compound & symmetry & system & lab value & theory & remark & result \\
\hline
GeSnO4 & Cmmm & - & - & DFT-PBE & - & softest optical mode frequency at q = 0 (negative if unstable) 120.6 cm⁻¹ \\
2H-NbS2 & P63/mmc & at 8 GPa & - & GFN1-xTB (tight binding) & - & softest optical mode frequency at q = 0 (negative if unstable) -35.60 cm⁻¹ \\
YGa2 & P6/mmm & uniaxial strain ε = +3% along [0001] & - & DFT-PBEsol & - & softest optical mode frequency at q = 0 (negative if unstable) 19.51 cm⁻¹ \\
hafnium tetrachloride (HfCl4) & P2/c & - & - & PBE+D3(BJ) & - & softest optical mode frequency at q = 0 (negative if unstable) 39.46 cm⁻¹; direction-averaged optical dielectric constant 3.241; long-wavelength index of refraction (isotropic average) 1.800 \\
cubic strontium fluoride & Fm-3m & - & - & r2SCAN+D3(BJ) & doubtful & softest optical mode frequency at q = 0 (negative if unstable) 233.9 cm⁻¹ \\
LiVO2 & R-3m & -2% uniaxial strain along [0001] & - & DFT-PBEsol & - & softest optical mode frequency at q = 0 (negative if unstable) 296.2 cm⁻¹ \\
molybdenum mononitride (MoN) & P6_3/mmc & -1.6% isotropic strain within the (0001) plane & - & PET-OMAD-S (machine-learned potential) & - & softest optical mode frequency at q = 0 (negative if unstable) 122.2 cm⁻¹ \\
Y2Li2MgSn & P-6m2 & - & - & PET-OMat-S (machine-learned potential) & - & softest optical mode frequency at q = 0 (negative if unstable) 65.24 cm⁻¹ \\
layered hexagonal aluminum nitride & - & - & AlN (P63mc): electronic permittivity = 4.6, refractive index = 2.15 (infrared) & DFT-PBEsol & - & softest optical mode frequency at q = 0 (negative if unstable) 271.0 cm⁻¹; direction-averaged optical dielectric constant 4.666; long-wavelength index of refraction (isotropic average) 2.160; ne − no 0.101 \\
Co3GaN & Pm-3m & - & - & DFT-PBEsol & - & softest optical mode frequency at q = 0 (negative if unstable) 139.1 cm⁻¹ \\
InGaO3 & R-3 & (0001) in-plane biaxial strain of +2%, no out-of-plane cell relaxation & - & SevenNet-l3i5+D3(BJ) (machine-learned potential) & - & softest optical mode frequency at q = 0 (negative if unstable) 123.3 cm⁻¹ \\
WSeTe & - & 2D form, +2% in-plane biaxial strain & - & PET-OMat-S (machine-learned potential) & - & softest optical mode frequency at q = 0 (negative if unstable) 135.1 cm⁻¹ \\
Ba2AlNbO6 & Fm-3m & - & - & DFT-PBEsol & - & softest optical mode frequency at q = 0 (negative if unstable) 136.1 cm⁻¹ \\
LiRh2As & Fm-3m & - & - & DFT-r2SCAN & - & softest optical mode frequency at q = 0 (negative if unstable) 163.3 cm⁻¹ \\
Sn2Ge3Si3 & P3m1 & at 8 GPa & - & DFT-PBEsol & - & softest optical mode frequency at q = 0 (negative if unstable) 24.94 cm⁻¹ \\
lead hafnate (PbHfO3) & P4mm & - & - & PET-OMAD-S (machine-learned potential) & - & softest optical mode frequency at q = 0 (negative if unstable) -54.32 cm⁻¹ \\